First-principles data

ωB97M-V//PBE0-D3(BJ) gives the gas-phase reaction Zr(OiPr)4 + HF → ZrF(OiPr)3 + iPrOH (remark: not checked against measurements) a ΔH_rxn at 298 K of -48.2 kJ/mol, a Gibbs free energy of reaction at 298 K and 1 bar of -56 kJ/mol, a Gibbs free energy of reaction at 500 K and 1 bar of -65 kJ/mol and a Gibbs free energy of reaction at 700 K and 1 bar of -73 kJ/mol.
B3LYP-D4/C-PCM predicts that the fourth transition state in the aqueous cleavage of the Ge-N bond of Ge(OH)3-NHGeH3 (a cluster model of germanium oxynitride) by OH⁻ (3 further explicit waters, etchant at 1 mol/L, associative path; at this point: Ge-N breaks) has a Ge–N(leaving group) distance of 2.461 angstrom and a modulus of the imaginary frequency ω_i of 101 cm⁻¹.
PBEsol + Boltzmann transport with a constant mean free path gives Ir3Lu2Si5 (Ibam, orthorhombic) (after r2SCAN structural relaxation, unit cell with c < a < b) (remark: the same calculation in r2SCAN missed its lab check) a single-band carrier concentration at 295 K from the absolute value of the mean R_H of 1.54 ×10²² cm⁻³ and a μ_H(295 K) per nm of mean free path of 1.43 cm² V⁻¹ s⁻¹.
r2SCAN+rVV10 predicts that CF3COOH on the Ru(0001) surface covered by one monolayer of H occupying fcc threefold hollows (undissociated, 0.99 molecules/nm²) (remark: at best metastable, as a reacted form is lower in r2SCAN+rVV10) has a net Bader charge of the adsorbate of -0.04 e and a ΔΦ of 0.08 eV.
RPBE predicts that the (115)[1-10] symmetric tilt grain boundary in WSi2 with the C11b structure (remark: not checked against measurements) has a GBE (grain boundary energy) of 1.901 J/m^2.
r2SCAN+rVV10 in VASP predicts that SnCl4 adsorbed on hydroxylated α-quartz SiO2(0001) with 9.7 geminal OH groups per nm² (undissociated, 0.70 molecules/nm²) (remark: this method missed its lab check) has an electronic adsorption energy ΔE_ads, exothermic negative of -0.65 eV.
r2SCAN on HSE06 geometries predicts that a Ga vacancy defect in cubic gallium phosphide (charge 0, spin 3/2, about Td symmetry, nucleus: P with 4 Ga at 2.36 to 2.38 Å, 3.9 Å from the atom with the most spin, mean of 12 alike) (remark: the isotropic part lacks core polarization) has a ³¹P Fermi contact hyperfine constant of 13.9 MHz and a dipolar ³¹P hyperfine coupling T (A∥ = A_iso + 2T) of 5.54 MHz.
ωB97M-V//ωB97X-D3(BJ) gives the gas-phase dissociation Mo(PhEt)(CO)3⁻ → Mo(CO)3⁻ + PhEt (PhEt: ethylbenzene) (remark: not checked against measurements) a dissociation energy at 0 K of 1.92 eV.
r2SCAN+rVV10 gives Ta in an interstitial position in zincblende gallium antimonide (remark: this charge state isn't settled) a distance between Ta and its nearest neighbor Ga in the +1 charge state of 2.61 angstrom.
r2SCAN gives non-defect O atom near the interface of a-InGa3Zn2O8 with an a-Al2O3 overlayer (5.2 Å into the amorphous Al2O3 from interface 1, total charge +1, reaction: O-H → H on another O, sought towards the channel's middle) (remark: one path at one site in one model; the reactants have a lower arrangement; not checked against measurements) a ΔE‡ (forward) of 0.48 eV and a total-energy change from initial to final state of -0.61 eV.
r2SCAN-D4//ωB97X-D3(BJ) predicts that the Ge(NH2)3⁺ + H + 2e⁻ channel in electron ionization of gaseous GeH(NH2)3 (remark: not checked against measurements) has a thermodynamic threshold energy at 0 K of 9.44 eV.
optB88-vdW//rev-vdW-DF2 predicts that CH3CH(CH3)NCH2 adsorbed on Ni(111) (remark: the same calculation in rev-vdW-DF2 missed its lab check) has an adsorbate binding energy (negative = attractive) of -1.49 eV and a ΔE_f (vs. CH4(g), NH3(g), H2(g)) of 2.63 eV.
ωB97M-V//ωB97X-D3(BJ) gives the gas-phase dissociative electron attachment e⁻ + Fe(CO)3(N2) → Fe(CO)2(N2)⁻ + CO (remark: not checked against measurements; the double hybrid and the other functionals disagree; spin-contaminated) a thermodynamic threshold energy at 0 K of 0.28 eV.
r2SCAN predicts that an extra Zn atom in amorphous SiOₓ with x = 1.75 (charge 0, mean over cells) (remark: not checked against measurements; the glass is a bond-switching model) has a diffusion barrier for 10 Å of travel starting at the global-minimum site of 1.14 eV.
HSE06 on r2SCAN geometries gives an O atom (of a hydroxyl; neighbours In at 2.15 Å (which has 6 O), In at 2.27 Å (5 O), In at 2.48 Å (6 O); H at 0.969 Å; 0.97 Å from the defect) at interstitial H (charge -1; as a hydroxyl; nearest metals In at 2.6 Å, Ga at 2.7 Å, In at 2.7 Å, In at 2.7 Å and In at 2.8 Å) in In-Ga-Zn oxide (amorphous, 10:1:1 metal atomic ratio) (remark: such values missed their lab check; a learned potential made the glass; it may ionize in a larger cell; metals trap two of the electrons, and in HSE06 such forms are almost never as stable as charge +1) a C_Q(¹⁷O) of -5.91 MHz and a quadrupolar asymmetry parameter η_Q of 0.65.
unimolecular rate theory on r2SCAN-D4//PBE0-D3(BJ) gives gaseous Al(iPr-amd)(CH3)2 (10 Pa in 100 Pa of N2, iPr-amd: N,N'-diisopropylacetamidinate) (remark: the same calculation in ωB97M-V missed its lab check on main-group rates) a log₁₀ k_uni,tot (s⁻¹), upper bound for one-step decomposition at T = 100 °C of -18.8, a log₁₀ k_uni,tot (s⁻¹), upper bound for one-step decomposition at T = 200 °C of -11.3, a log₁₀ k_uni,tot (s⁻¹), upper bound for one-step decomposition at T = 300 °C of -5.9, a log₁₀ k_uni,tot (s⁻¹), upper bound for one-step decomposition at T = 400 °C of -2.1 and a T at which k_uni,max = 0.01 s⁻¹ (upper bound, all one-step unimolecular decomposition channels) of 405 °C.
HSE06-D3(BJ)//r2SCAN+rVV10 predicts that the reaction La(HCOO)* + F* + HCOOH(g) → La(HCOO)2* + HF(g) at a top La atom (originally bonded to 9 F) on LaF3(0001) (1.33 nm² surface cell) (remark: not checked against measurements) has a ΔE_rxn for the ligand-uptake step of -0.25 eV.
HISS gives O-deficient site (V_O) with added Cl close to the a-HfO2/a-In3GaZn2O8 interface (within non-crystalline HfO2, 0.1 Å from interface no. 1) (remark: one site in one model; a lower structure may be missing; not checked against measurements) a defect passivation energy, Cl2 molecule reference, mid-gap Fermi level of amorphous In3GaZn2O8 (negative = energy released) of 0.44 eV and a reaction energy for passivating the defect with HCl and liberating 1/2 H2, Fermi level at the middle of the amorphous In3GaZn2O8 band gap (exothermic negative) of 1.46 eV.
B2GP-PLYP-D3(BJ)//ωB97X-D3(BJ) predicts that the gas-phase ion-pair formation e⁻ + MoO2Cl2(NMe3) → MoO2Cl(NMe3)⁺ + Cl⁻ + e⁻ (remark: not checked against measurements) has a thermodynamic threshold energy at 0 K of 6.74 eV.
r2SCAN gives a Zn atom (bonded to 5 O; to 4 O without the defect; 3.97 Å from the defect) at an O vacancy holding one H (charge -1; as H on metal; the missing O was bonded to 1 In, 2 Ga and 1 Zn; nearest metals Zn at 1.6 Å, In at 2.0 Å, Ga at 2.3 Å, In at 3.2 Å and Ga at 3.4 Å) in low-density amorphous InGaZnO4 (5.24 g/cm³) (remark: such values missed their lab check; a learned potential made the glass; it may ionize in a larger cell; metals trap two of the electrons, and in HSE06 such forms are almost never as stable as charge +1) an electric quadrupole interaction constant C_Q(⁶⁷Zn) of 15.0 MHz and a quadrupolar asymmetry parameter η_Q of 0.84.
r2SCAN+rVV10 predicts that one Ne atom in a-HfSiO4 (min.-energy site, 1 cell, d(center–nearest atom) = 3.04 Å in pristine glass, min. contact d(Ne···O) = 3.05 Å) (remark: not checked against measurements; a learned potential made the glass) has a dissolution energy (referenced to the free gas, negative if favorable) of -0.18 eV and a ZPE term in the dissolution energy of 0.01 eV.
PBEsol predicts that antipolar orthorhombic (Pbca) HfO2 with uncompensated vacancies on 3.12% of the O sites (clamped to the polar phase's (111) plane at -2% biaxial strain, in its own lowest orientation, Hf32O62 cell) (remark: not checked against measurements) has a relative energy (polar Pca2_1 film = 0) of -24.3 meV per formula unit.
transition-state theory on optB88-vdW//r2SCAN+rVV10 gives the reaction [C2H3O2]* + Mo(CO)6 → [C2H3O2]Mo(CO)5* + CO at a full inhibitor layer of acetic acid (bound by AcOH + NH2* → C2H3O2* + NH3; 4.3 per nm²) on NH2/NH-terminated amorphous Si3N4 (4.3 NH2/nm², 4.3 NH/nm²) (10 Pa gas pressure, 1.16 nm² cell) (remark: not checked against measurements; its edge-sharing tetrahedra may be unusually reactive; one patch of a glass that a learned potential made; the slab has a lower form; with estimated vibrations) an Arrhenius activation energy of the reaction from the adsorbed state at 250 °C of 1.30 eV, a log10 of the first-order rate constant for reaction of the adsorbed species, in s⁻¹, at 250 °C of -0.4, a log10(k_−1/s⁻¹) for the reverse step at 250 °C of 9.4 and a log10 of the reactive uptake coefficient at 250 °C of -10.5.
r2SCAN+rVV10 gives the reaction Ru(tmm)(CO)3 → Ru(tmm)(CO)2* + CO (Ru(tmm)(CO)3 = tricarbonyl(trimethylenemethane)ruthenium) at a full inhibitor layer of trimethoxy(propyl)silane (bound by Si(nPr)(OMe)3 + H* → SiC5H13O2* + CH4O; 1.8 per nm²) on O-terminated TiN(111) with 1 ML O on the sites of the next N layer and H on 1/3 of the O atoms (1.62 nm² supercell) (remark: not checked against measurements; from a constrained structure, not a true saddle) a saddle-point energy relative to the isolated reactants of 1.54 eV, an activation energy E_a referenced to the adsorbed state of 2.18 eV and an inhibitor-induced shift in transition-state energy (inhibited minus uninhibited surface, each at its best site) of 0.45 eV.
HSE06 on r2SCAN geometries predicts that an O atom (bonded to 1 In and 2 Ga; 3.94 Å from the defect) at an O vacancy holding one H (charge +1; as H on metal; the missing O was bonded to 4 Ga; nearest metals Ga at 1.8 Å, Ga at 2.0 Å, Ga at 2.2 Å, Ga at 2.2 Å and Ga at 3.3 Å) in amorphous In-Ga mixed oxide with a molar In-to-Ga ratio of 1:2 (remark: such values missed their lab check; a learned potential made the glass) has a C_Q(¹⁷O) of 5.31 MHz.
r2SCAN on r2SCAN+rVV10 geometries predicts that a substrate-free HfO2 film with a thickness of 8 cation layers, cut parallel to the (011) plane of the polar Pca21 crystal (polar axis along c, 3 HF adsorbed on each surface per 37 Å² cell) (remark: not checked against measurements) has an energy of the parent bulk crystal relative to the bulk monoclinic (P21/c) phase of 61.7 meV per cation.
a collision-limit estimate on ωB97M-V//PBE0-D3(BJ) predicts that the gas-phase reaction SnCl4(NHMe2) → SnCl4 + HNMe2 (remark: not checked against measurements) has a maximum possible log10 k∞ at 200 °C, k∞ in s⁻¹ of 9.4, a maximum possible log10 k∞ at 300 °C, k∞ in s⁻¹ of 10.9 and a maximum possible log10 k∞ at 400 °C, k∞ in s⁻¹ of 11.9.
r2SCAN gives a perfect crystal of fcc Cu (uniaxial tensile strain perpendicular to (113) at 0 K, no Poisson contraction or shear, minimal cell precluding slip, positive in tension) a normal component of stress at 0% extension of 0.1 GPa, a normal component of stress at 3% extension of 6.0 GPa, a normal component of stress at 6% extension of 10.7 GPa, a normal component of stress at 9% extension of 14.6 GPa, a normal component of stress at 12% extension of 17.5 GPa and a normal component of stress at 15% extension of 19.8 GPa.
HSE06 ΔSCF on r2SCAN+rVV10 geometries gives bare InP(110) (remark: its calibration, in a metal, may not carry over) an In 3d5/2 core-level binding energy of an interior atom about 4 Å below the surface (relative to vacuum, calibrated against one experimental peak) of 449.18 eV.
LC-ωPBE-D3(BJ)/SMD//B3LYP-D4 predicts that the aqueous Si(OSiH3)F2-OSiH3 + NH2O⁻ reaction (Si–O cleavage, SiO2 cluster model) (3 added explicit waters, c(etchant) = 1 mol/L, along the associative path) (remark: this method missed its lab check) has a Gibbs free energy barrier at 25 °C (largest rise from the reactants or any preceding minimum) of 67.3 kJ/mol and a log10(k_Eyring/s⁻¹) per bond at 25 °C with 1 mol/L etchant of 1.0.
r2SCAN+SOC predicts that hexagonal Laves phase Ru2Sc (remark: not checked against measurements) has a (ħω_p,a)² of 12.3 eV² and a c-axis Drude plasma energy squared of 21.9 eV².
HSE06 (relaxed in HSE06) gives a single O2 molecule in an interstitial position in amorphous 5:1 In-Zn oxide (E_F = E_CBM, with respect to O2(g)) (remark: a learned potential made the glass; not checked against measurements, and a related check on crystals missed; without dispersion) a standard deviation σ of ΔE_f(q = 0) over sites adjoining voids of 0.27 eV, a standard deviation σ of ΔE_f(q = -1) over sites adjoining voids of 0.38 eV and a standard deviation σ of ΔE_f(q = -2) over sites adjoining voids of 0.40 eV.